- ReCr₂O₆ (space group No. 136): r2SCAN meta-GGA magnetization M 0.78 Bohr magnetons per atom
- Ti₃Ga, slab model of the (111) surface, thickness of about 9 Å, with substitution of the outermost Ga by Au: DFT-LDA magnetization M 0.00 Bohr magnetons per atom
- CoSi (space group Pnma), (100) surface, 10.6 Å film: PBEsol+SOC magnetization M 0.27 Bohr magnetons per atom
- NaLiMnI₄ (space group No. 82): HSE06 hybrid DFT magnetization M 0.71 Bohr magnetons per atom
- HoAu₂In (space group No. 225), (110) surface, 4.9 Å thick film: WC (remark: doubtful: the run may have ended in a false, metastable or unconverged electronic or spin state) magnetization M 0.87 Bohr magnetons per atom
- Al₂MnWO₈ (space group No. 65): HSE06 hybrid DFT magnetization M 0.25 Bohr magnetons per atom
- iron metagermanate clinopyroxene: DFT (PBEsol) magnetization M 0.80 Bohr magnetons per atom
- Sc₆SiSe₅, slab model of the (010) surface, roughly 12 Å in thickness, a {110} face of the cubic parent, outermost scandium substituted with iron: HSE06 hybrid DFT magnetization M 0.51 Bohr magnetons per atom
- Cs2KMoBr6 (space group Fm-3m): DFT-LDA magnetization M 0.30 Bohr magnetons per atom
- Ta₅Nb₂Co₆ (space group No. 166), (10-11) surface, 4.2 Å thick film: r2SCAN+rVV10 magnetization M 0.47 Bohr magnetons per atom
- VTe3 (space group P21/m), sheet, 1 layer: optPBE-vdW magnetization M 0.18 Bohr magnetons per atom
- RhPtNiGa (space group F-43m), (110) surface, 6.3 Å film: r2SCAN meta-GGA magnetization M 0.40 Bohr magnetons per atom
- MnNiSe2 (space group P-3m1): r2SCAN meta-GGA magnetization M 1.72 Bohr magnetons per atom
- GdAl, (110) film, about 8 Å thick, with Ga for the outermost Al: DFT-LDA magnetization M 3.62 Bohr magnetons per atom
- LaMn₆Sn₄Ge₂ (space group No. 191), (10-11) surface, 12.2 Å thick film: DFT (PBEsol) magnetization M 1.07 Bohr magnetons per atom
- NdPtIn (space group P-62m): HSEsol magnetization M 1.13 Bohr magnetons per atom